DFT results

* pseudowollastonite-type strontium metasilicate, +1.6% biaxial (100) strain at constant perpendicular cell length: r2SCAN50 calculated bandgap 9.49 eV
* Ta2WVS8 [Pmm2]: HSE06+D3(BJ) calculated bandgap 0.00 eV
* Ca4PSbBr2 [No. 10], constrained to the Ca4PAsBr2 lattice: r2SCAN meta-GGA calculated bandgap 1.02 eV
* MgZnS2 [Cm]: DD-r2SCANH calculated bandgap 4.72 eV
* LiZrIrSi [F-43m]: DD-PBE0 calculated bandgap 1.76 eV
* dihafnium nitride [No. 141], constrained to the Ti2N lattice: HSE12s calculated bandgap 0.00 eV
* HgTl [No. 221]: DFT-LDA calculated bandgap 0.00 eV
* Ti2Cd [No. 139], constrained to the Ti2Zn lattice: r2SCAN meta-GGA calculated bandgap 0.00 eV
* AcScSeO6 [No. 149]: optB88-vdW calculated bandgap 1.94 eV
* Zr5TiZn2In4 [I4/mmm]: DFT (PBEsol) calculated bandgap 0.00 eV
* zinc-blende Si0.5Ge0.5, (111) in-plane biaxial strain of +1%: TASK calculated bandgap 1.06 eV [measured: Si0.5Ge0.5 (alloy, amorphous): optical gap = 1.43 eV (film, hydrogenated a-Si,Ge:H, about 50 at.% Ge, magnetron sputtered, Tauc plot)]
* HfTa [No. 227]: HISS calculated bandgap 0.00 eV
* NbWRhCu [No. 25]: HSE06 hybrid DFT calculated bandgap 0.00 eV
* AlLaPtAu [R3m]: HSE12s calculated bandgap 0.00 eV
* In4NSb2As [No. 8]: DFT (PBEsol) calculated bandgap 0.00 eV
* YBiCu2O4 [No. 164], periodic 1/1 multilayer: LDA+U calculated bandgap 1.18 eV